Computed values

tetragonal Co1 Ru1 Si2 Y2 (#115) was studied in OFR2, where its N(E) within ~0.4 eV of E_F equals 0.576 states/eV per atom.
The point defect Ga_Au in tetragonal Au1 Co1 N1 Sr2 (#123) (1 out of 6) was studied in HSE06, where its N(E) within ~0.4 eV of E_F equals 0.378 states/eV per atom.
Within mBEEF, cubic Laves phase PuPt2 is found to have a N(E) within ~0.4 eV of E_F of 2.186 states/eV per atom, an electron spin polarization in an energy window around E_F of 78.04 % and a largest atomic spin magnetic moment of 5.404 Bohr magnetons.
Within LDA, a neutral Ni vacancy (site 1 of 3) in CoNi3Ge4 (Pm) (32-atom cell) is found to have a N(E) within ~0.4 eV of E_F of 0.394 states/eV per atom.
The point defect Bi_Sn (site 1 of 2) in monoclinic ordered Sn0.2Ge0.8 (#8) (1 out of 6) was studied in mBEEF, where its N(E) within ~0.4 eV of E_F equals 0.150 states/eV per atom.
The point defect Co_Ni (12-fold site) in monoclinic Cu6 La1 Ni6 (#12) (1 out of 12) was studied in r2SCAN, where its N(E) within ~0.4 eV of E_F equals 0.746 states/eV per atom, its electron spin polarization in an energy window around E_F equals -15.53 % and its largest atomic spin magnetic moment equals 1.845 Bohr magnetons.
Within MVS, trigonal B1 C1 Mg4 (#156) is found to have a N(E) within ~0.4 eV of E_F of 0.243 states/eV per atom.
Within LAK, the point defect V_Al^0 (site 2 of 3) in tetragonal Ag1 Al4 Pd3 Y2 (#115) (30-atom host supercell) is found to have a N(E) within ~0.4 eV of E_F of 0.552 states/eV per atom.
tetragonal Cr2 Ga1 (#139) was studied in WC, where its N(E) within ~0.4 eV of E_F equals 0.785 states/eV per atom.
Y4As3Te (Pmmm) was studied in HSE06, where its N(E) within ~0.4 eV of E_F equals 0.210 states/eV per atom.
Within PBEsol, Pt5TlAs (P4/mmm) is found to have a N(E) within ~0.4 eV of E_F of 0.247 states/eV per atom.
Within PBEsol, the point defect Mg_Ag in tetragonal Ag2 Au1 Sn1 (#123) (1 out of 16) is found to have a N(E) within ~0.4 eV of E_F of 0.303 states/eV per atom.
FeIr3Ag2Rh10 (Pmm2) (far pair) was studied in r2SCAN, where its N(E) within ~0.4 eV of E_F equals 1.185 states/eV per atom, its electron spin polarization in an energy window around E_F equals 0.60 %, its largest atomic spin magnetic moment equals 3.428 Bohr magnetons and its pair association energy (negative favors association) equals 0.299 eV.
Within BEEF-vdW, the point defect In_Sn in cubic Cu1 Mg1 Rh1 Sn1 (#216) (7.69% In doping) is found to have a N(E) within ~0.4 eV of E_F of 0.413 states/eV per atom.
Nb2CuZn3 (P63/mmc) was studied in PBEsol, where its N(E) within ~0.4 eV of E_F equals 0.843 states/eV per atom.
Within mBEEF, Pb substituting for In (5-fold site) in Ba2Au4In3Sb (C222) (1 in 9) is found to have a N(E) within ~0.4 eV of E_F of 0.495 states/eV per atom.